Simulation summary

| Compound | Case | Theory | Remark | Result |
|---|---|---|---|---|
| HfO2 (amorphous) | reaction Hf-O + H2S → Hf-SH + H-O of one molecule with one Hf-O bond, min. found across such bonds | PBE0-D3(BJ) on r2SCAN+rVV10 geometries | barely checked against measurements; a learned potential made the glass; probably about 0.2 eV too low, to judge by coupled cluster on molecules; the search is unsure in glasses with a metal; the molecule may have easier ways to react; the attacked bond doesn't fully break; a higher saddle may lie on the way | ΔE‡ (relative to the separated gas molecule and glass) 1.03 eV |
| β-Si3N4(0001) surface with 6.0 NH2/nm² and 6.0 NH/nm² | reaction N-H* + Co(iPr-amd)2 → N-Co(iPr-amd)* + HiPr-amd (first ligand exchange; iPr-amd = N,N'-diisopropylacetamidinato), 1.50 nm² simulation cell | ωB97M-V//r2SCAN+rVV10 | r2SCAN+rVV10 missed its lab check on barriers; a higher saddle may lie on the way; a structure isn't fully relaxed | transition state energy with respect to the isolated reactants -0.55 eV |
| a-SiO2 (1 OH per 6 Si, Si36O75H6 supercell) | reaction Si-OH + CH3OH → Si-OCH3 + H2O of one molecule with one Si-OH bond, at a representative 1.61 Å Si–O bond, with the attacked Si coordinated by 4 O, and the leaving O by 1 H and 1 Si at 127° to that bond | rev-vdW-DF2 on r2SCAN+rVV10 geometries | barely checked against measurements; the glass is a bond-switching model; probably about 0.2 eV too low, to judge by coupled cluster on molecules; the highest of 2 saddles; a higher saddle may lie on the way | ΔE‡ (relative to the separated gas molecule and glass) 1.03 eV; activation energy relative to the molecule's lowest-energy state next to the bond 1.45 eV |
| a-SiCN:H (21 at.% H, Si46N32C26H28) | reaction Si-N + H2 → Si-H + H-N of one molecule with one Si-N bond, min. found across such bonds | r2SCAN+rVV10 | barely checked against measurements; the glass is a bond-switching model; this glass's gap and easiest reactions may be those of defects; probably about 0.2 eV too low, to judge by coupled cluster on molecules | ΔE‡ (relative to the separated gas molecule and glass) 1.16 eV |
| La2Si2O7 (amorphous) | reaction Si-O + CH3OH → Si-OCH3 + H-O of one molecule with one Si-O bond, single typical site: bond length 1.66 Å, Si under attack with 4 O neighbors, departing O with 2 Si neighbors and a bond angle of 118° | r2SCAN on r2SCAN+rVV10 geometries | barely checked against measurements; a learned potential made the glass; other bonds change too; probably about 0.2 eV too low, to judge by coupled cluster on molecules; the search is unsure in glasses with a metal | ΔE‡ (relative to the separated gas molecule and glass) 2.99 eV |
| clean Ge(001)-(2×1) | reaction AsH3(g) → AsH2* + H* (dissociative adsorption; AsH2 goes to the Ge atom and H to the P atom) at the two atoms of one dimer (bare Ge and bare P), 2.56 nm² simulation cell | RPBE//r2SCAN+rVV10 | r2SCAN+rVV10 missed its lab check on barriers | transition state energy with respect to the isolated reactants 0.51 eV; activation energy for the back reaction 1.47 eV |
| amorphous ZrSiO4 | reaction Si-O + NH3 → Si-NH2 + H-O of one molecule with one Si-O bond, at one 1.64 Å bond picked as typical, with the attacked Si bonded to 4 O, and the leaving O to 1 Si and 2 Zr at angles of 113° and 132° to the bond | PBE0-D3(BJ) on r2SCAN+rVV10 geometries | barely checked against measurements; a learned potential made the glass; other bonds change too; probably about 0.2 eV too low, to judge by coupled cluster on molecules; the search is unsure in glasses with a metal | ΔE‡ (relative to the separated gas molecule and glass) 1.90 eV |
| HfSiO4 (amorphous) | reaction Si-O + CH3OH → Si-OCH3 + H-O of one molecule with one Si-O bond, 3 typical bonds, averaged | PBE0-D3(BJ) on r2SCAN+rVV10 geometries | barely checked against measurements; a learned potential made the glass; probably about 0.2 eV too low, to judge by coupled cluster on molecules; the search is unsure in glasses with a metal; at some sites the attacked bond doesn't fully break; at some sites a higher saddle may lie on the way | ΔE‡ (relative to the separated gas molecule and glass) 1.87 eV |
| mono-F-terminated Si(110), one F per top-layer Si | etch step (*Si)SiF3 + Cl(g) → *Si• + SiClF3(g) (Cl• breaking the last Si-Si back bond; once the site has reacted with 2 F2), in-plane supercell area: 1.25 nm2 | HSE06-D3(BJ)//r2SCAN+rVV10 | this method missed its lab check on barriers; a barrierless path may exist; semilocal DFT tends to lower or remove radicals' barriers; without the halogen atom's spin-orbit coupling | TS energy relative to separated reactants 0.38 eV |
| amorphous hydrogenated carbon (a-C:H) containing 36 at.% hydrogen (C96H54 model) | reaction C=C + NH3 → C(NH2)-CH of one molecule with one C=C bond, typical 1.32 Å C=C double bond, with 3 C on the attacked C and 3 C on the other C at 116° and 126° to it | r2SCAN on r2SCAN+rVV10 geometries | barely checked against measurements; the glass is a bond-switching model; probably about 0.2 eV too low, to judge by coupled cluster on molecules | ΔE‡ (relative to the separated gas molecule and glass) 3.36 eV; activation energy relative to the molecule's lowest-energy state next to the bond 3.56 eV |
| Si4O5N2 (amorphous) | reaction Si-O + H2 → Si-H + H-O of one molecule with one Si-O bond, 3 typical bonds, averaged | PBE0-D3(BJ) on r2SCAN+rVV10 geometries | barely checked against measurements; a learned potential made the glass; probably about 0.2 eV too low, to judge by coupled cluster on molecules; at some sites the attacked bond doesn't fully break | ΔE‡ (relative to the separated gas molecule and glass) 2.57 eV; activation energy relative to the molecule's lowest-energy state next to the bond 2.62 eV |
| organosilicate glass (SiCOH) with CH2 as a quarter of its bridges (modelled as Si32C16O48H32) | reaction Si-C + CH3OH → Si-OCH3 + H-C of one molecule with one Si-C bond, lowest found in a search over such bonds | r2SCAN+rVV10 | barely checked against measurements; the glass is a bond-switching model; probably about 0.2 eV too low, to judge by coupled cluster on molecules | ΔE‡ (relative to the separated gas molecule and glass) 1.23 eV |